First-principles data

* Sn₃Pb₃C₄Ge₂ (space group #25), uniaxially strained by -2% along [100]: r²SCAN lattice parameter a 3.768 Å, lattice parameter b 3.946 Å, c 16.98 Å, density 7.701 g/cm3, mean NN distance 2.345 Å, shortest center-to-vertex distance in the Ge coordination polyhedron 2.558 Å
* CuAgBiF₈ (space group #8), uniaxially strained by -0.75% along [100]: r²SCAN lattice parameter a 9.211 Å, lattice parameter b 7.137 Å, c 4.926 Å, density 5.533 g/cm3, mean NN distance 1.956 Å, shortest center-to-vertex distance in the F coordination polyhedron 1.848 Å
* Rb₂PbTe₂ (space group #72): HSE lattice parameter a 8.481 Å, lattice parameter b 14.71 Å, c 7.663 Å, density 4.401 g/cm3, mean NN distance 3.356 Å, shortest center-to-vertex distance in the Te coordination polyhedron 3.149 Å
* ordered CoNiSn₀.₅Si₀.₅ (space group #26): GGA-PBEsol lattice parameter a 3.789 Å, lattice parameter b 7.387 Å, c 5.118 Å, density 8.857 g/cm3, mean NN distance 2.351 Å